First-principles data

With RPBE//r2SCAN+rVV10, we obtain for the reaction 1/2 Br2(g) → Br(surface) on initially bare Si(111), with adatoms and rest atoms (2×2), after adsorbing 2.6 Br per nm² (1.53 nm² cell) (remark: r2SCAN+rVV10 missed its lab check on metals) an integral reaction energy at this coverage, averaged from zero coverage of -1.97 eV and a ΔEr averaged over the coverage interval starting at 1.3 nm⁻² and ending at this coverage of -2.03 eV.
Calculations on the reaction 1/2 F2(g) → F(surface) on F-covered Pd(111) at a coverage of 30.5 F atoms/nm², starting from the clean surface (periodic surface cell, 0.79 nm² in area) with RPBE//r2SCAN+rVV10 (remark: r2SCAN+rVV10 missed its lab check; a rebuilt layer, which a real surface needn't reach; its electronic state is in doubt; r2SCAN+rVV10's magnetism here may be an artefact) yield an integral reaction energy at this coverage, averaged from zero coverage of -1.54 eV and a ΔEr averaged over the coverage interval starting at 22.9 nm⁻² and ending at this coverage of -1.48 eV.
With rev-vdW-DF2//r2SCAN+rVV10, we obtain for the reaction N(surface) + 3 HCl(g) → 3 Cl(surface) + NH3(g) on β-Si₃N₄(101̄0) after exchange of 3.0 N/nm² for Cl at a Cl:N ratio of 3:1, starting from the bare surface (periodic surface cell, 1.32 nm² in area) (remark: not checked against measurements; a rebuilt layer, which a real surface needn't reach; this coverage is unstable against its neighbours, or a lower structure was missed) a ΔEr averaged over the coverage interval starting at 2.3 nm⁻² and ending at this coverage of -0.38 eV.
With rev-vdW-DF2//r2SCAN+rVV10, we obtain for the reaction 1/2 I2(g) → I(surface) on initially bare Rh(111), after adsorbing 1.3 I per nm² (0.75 nm² cell) (remark: r2SCAN+rVV10 missed its lab check; its electronic state is in doubt; r2SCAN+rVV10's magnetism here may be an artefact) an integral reaction energy at this coverage, averaged from zero coverage of -2.26 eV.
Calculations on the reaction HF(g) → HF(surface, split or whole) on aminated monoclinic HfO2(001), with 3.8 bridging NH2 and 3.8 bridging OH per nm², after adsorbing 7.6 HF per nm² (1.05 nm² cell) with RPBE//r2SCAN+rVV10 (remark: not checked against measurements; a rebuilt layer, which a real surface needn't reach; the starting surface has a lower form) yield an integral reaction energy at this coverage, averaged from zero coverage of -1.29 eV and a ΔEr averaged over the coverage interval starting at 5.7 nm⁻² and ending at this coverage of -0.97 eV.
With HSE06//r2SCAN+rVV10, we obtain for the reaction H(g) → H(surface) on diamond(111), with one H on each top C atom, after adsorbing 13.7 H per nm² (periodic surface cell, 0.88 nm² in area) (remark: r2SCAN+rVV10 missed its lab check on metals; a rebuilt layer, which a real surface needn't reach) an integral reaction energy at this coverage, averaged from zero coverage of -2.19 eV.
Calculations on the reaction N(surface) + 3/2 F2(g) → 3 F(surface) + 1/2 N2(g) on GaN(101̄0), initially unterminated, after 1.0 N/nm² were exchanged for 3 F each (periodic surface cell, 0.99 nm² in area) with rev-vdW-DF2//r2SCAN+rVV10 (remark: not checked against measurements) yield an integral reaction energy at this coverage, averaged from zero coverage of -11.09 eV.
Calculations on the reaction O(g) → O(surface) on initially bare Au(111), after adsorbing 10.3 O per nm² (0.87 nm² cell) with RPBE//r2SCAN+rVV10 (remark: r2SCAN+rVV10 missed its lab check; a rebuilt layer, which a real surface needn't reach) yield an integral reaction energy at this coverage, averaged from zero coverage of -2.70 eV.
Calculations on the reaction HI(g) → I(surface) + 1/2 H2(g) on I-covered Ru(0001) at a coverage of 5.3 I atoms/nm², starting from the clean surface (periodic surface cell, 0.76 nm² in area) with rev-vdW-DF2//r2SCAN+rVV10 (remark: r2SCAN+rVV10 missed its lab check) yield an integral reaction energy at this coverage, averaged from zero coverage of -2.50 eV.
With RPBE//r2SCAN+rVV10, we obtain for the reaction HBr(g) → HBr(surface, split or whole) on initially bare GaAs(110) surface at HBr coverage of 8.9 nm⁻² (periodic surface cell, 1.35 nm² in area) (remark: r2SCAN+rVV10 missed its lab check on metals; a rebuilt layer, which a real surface needn't reach) an integral reaction energy at this coverage, averaged from zero coverage of -0.57 eV and a ΔEr averaged over the coverage interval starting at 6.7 nm⁻² and ending at this coverage of -0.50 eV.
With RPBE//r2SCAN+rVV10, we obtain for the reaction OH(surface) + 1/2 Br2(g) → Br(surface) + 1/2 O2(g) + 1/2 H2(g) on hydroxylated monoclinic ZrO₂(001) with a bridging OH coverage of 7.5 per nm², in which 7.5 OH per nm² have been replaced by Br (periodic surface cell, 1.07 nm² in area) (remark: not checked against measurements) an integral reaction energy at this coverage, averaged from zero coverage of 2.25 eV.
Calculations on the reaction H(g) → H(surface) on (112̄0) face of 4H-SiC, initially bare, after uptake of 18.6 H per square nanometre (periodic surface cell, 1.07 nm² in area) with rev-vdW-DF2//r2SCAN+rVV10 (remark: r2SCAN+rVV10 missed its lab check on metals; a rebuilt layer, which a real surface needn't reach) yield an integral reaction energy at this coverage, averaged from zero coverage of -3.37 eV.
Calculations on the reaction O(surface) + 2 HBr(g) → 2 Br(surface) + H2O(g) on bromine-modified α-Al₂O₃(11̄02) (4.1 O/nm² of the bare surface replaced, each by 2 Br) (periodic surface cell, 1.22 nm² in area) with r2SCAN+rVV10 (remark: not checked against measurements; a rebuilt layer, which a real surface needn't reach) yield an integral reaction energy at this coverage, averaged from zero coverage of -1.01 eV and a ΔEr averaged over the coverage interval starting at 1.6 nm⁻² and ending at this coverage of -0.82 eV.
With RPBE//r2SCAN+rVV10, we obtain for the reaction O(surface) + H2S(g) → S(surface) + H2O(g) on initially bare α-MoO3(010), after replacing 7.0 O per nm² by S (periodic surface cell, 1.29 nm² in area) (remark: not checked against measurements; the slab may be too thin) an integral reaction energy at this coverage, averaged from zero coverage of 0.09 eV and a ΔEr averaged over the coverage interval starting at 5.4 nm⁻² and ending at this coverage of 0.12 eV.
With HSE06//r2SCAN+rVV10, we obtain for the reaction HF(g) → HF(surface, split or whole) on fluorine-terminated rutile GeO₂(110) slab (5.6 on-top and 5.6 bridge-site F per nm²) that has adsorbed 1.9 HF per nm² (periodic surface cell, 1.07 nm² in area) (remark: not checked against measurements; sensitive to the slab's thickness) an integral reaction energy at this coverage, averaged from zero coverage of -0.22 eV and a ΔEr averaged over the coverage interval starting at 0.9 nm⁻² and ending at this coverage of -0.26 eV.
With r2SCAN+rVV10, we obtain for the reaction Cl(surface) + 1/2 F2(g) → F(surface) + 1/2 Cl2(g) on Ge(100)-(2×1):Cl (one Cl on each dimer atom) with 0.8 Cl per nm² replaced by F (periodic surface cell, 1.28 nm² in area) (remark: this method missed its lab check on metals) an integral reaction energy at this coverage, averaged from zero coverage of -1.51 eV.